Simulation summary

According to HISS, tetragonal ReNi8 in I4/mmm, #139 has a density of states within about 0.2 eV of the Fermi energy of 0.475 states/eV per atom.
According to MACE-MPA-0 (machine-learned potential), Sc2ZrAlN in P4/mmm has a G_VRH of 78.83 GPa, a Hill-averaged Young's modulus of 191.1 GPa, a second-order elastic constant C11 of 197.2 GPa, a second-order elastic constant C12 of 66.35 GPa, a second-order elastic constant C13 of 62.31 GPa and a second-order elastic constant C33 of 220.0 GPa.